DFT results

We ran DFT-r2SCAN on carbon hopping between interstitial positions in CuAl$_{2}$ (copper dialuminide) [No. 140] (at the top of the highest barrier on the 3D diffusion pathway, 2 Al and 2 Cu neighboring C) and found that its nearest C–Al separation is 1.90 angstrom, its nearest C–Cu separation is 2.07 angstrom, its distance between the C atom and the closest Al site of the perfect lattice is 1.43 angstrom and its C jump distance is 2.30 angstrom.